Within r2SCAN, Cu1 In1 La4 (space group C2/c) is found to have a nearest neighbours (La–Cu) of 2.95 Å, a nearest neighbours (La–La) of 3.33 Å and a nearest neighbours (La–In) of 3.36 Å.